Computed values

According to r2SCAN+rVV10 with PBEsol's Born charges and ε∞, Ga-doped rutile TiO₂ with 2 Ga replacing Ti and 1 O vacancy per 8 formula units ((001) film, biaxial strain η = -2%, minimum-energy configuration among those sampled, Cm space group, ideal rutile coordinates with a ≤ b, single domain, strain-clamped, at 0 K) (remark: this method missed its lab check; functionals disagree on whether it's polar; undoped rutile TiO2 comes out much too soft) has a permittivity between fields of ±1 MV/cm (normal to the film) of 53.9, a polarization induced by 1 MV/cm (normal to the film, in the stiffer sense) of 4.62 μC/cm² and an energy density stored at 1 MV/cm (normal to the film, in the stiffer sense) of 2.28 J/cm³.
According to r2SCAN+rVV10, an antiparallel bilayer of WS2 on MoS2 sliding from AbA BaB to AbA CbC stacking (stacking sequence read from the bottom up, capital letters denote anions, lattice-matched by strain) (remark: not checked against measurements) has a lattice constant of 3.172 Å, a biaxial strain of the MoS2 layer of 0.03 %, a biaxial strain of the WS2 layer of -0.03 %, a change in the electrostatic potential step (vacuum above minus below) of -1.4 mV, a switchable 2D polarization (half the magnitude of the change in the vertical dipole per area) of 0.006 pC/m and an interlayer binding energy (in AbA BaB stacking) of 21.84 meV/Å².